Mo(S$_{2}$O$_{5}$)(SO$_{4}$) [Cc] by r²SCAN+U => magnetization M 0.00 Bohr magnetons per atom
K$_{4}$Ti$_{4}$OBr$_{12}$ [C2/m] by r²SCAN+U+rVV10 => magnetization M 0.00 Bohr magnetons per atom
K$_{3}$CoF$_{6}$ [C2/m] by r²SCAN+U => magnetization M 0.00 Bohr magnetons per atom
Ca6AgZn2 [Immm] by r2SCAN meta-GGA => magnetization M 0.03 Bohr magnetons per atom